DFT results

When C10H4Br2N4S4 (P2_1/c) (P = 4 GPa) is calculated with r2SCAN+D3(BJ), the distance from sulfur to the furthest atom in its first coordination sphere is 1.722 Å and the change in cell volume is -16.14 %.